When the reaction O-[C4H12NSi]* + Ru(dmpd)2 → O-Ru(dmpd)* + [C4H12NSi]dmpd (Ru(dmpd)2 = bis(2,4-dimethylpentadienyl)ruthenium) at a full inhibitor layer of bis(dimethylamino)dimethylsilane (bound by SiMe2(NMe2)2 + H* → SiC4H12N* + C2H7N; 2.1 per nm²) on a-SiO₂ slab with 4.1 surface OH per nm² (cell footprint 1.45 nm²) is calculated with r2SCAN+rVV10 (remark: a spectator ligand has slipped on or left its metal; one patch of a glass that a learned potential made; the slab has a lower form), the reacting Si-C distance at the transition state is 2.07 Å, the reacting Ru-O distance at the transition state is 2.82 Å, the reacting Si-O distance at the transition state is 2.02 Å, the reacting Ru-C distance at the transition state (shortest of 5) is 2.15 Å and the reacting Ru-C distance at the transition state (longest of 5) is 3.56 Å.